Simulation summary

(10-10)-oriented hcp Ba surface, t_film = 7.5 Å | TM (remark: doubtful: it includes the strain energy of another functional's geometry) | surface formation energy: 0.5 J/m²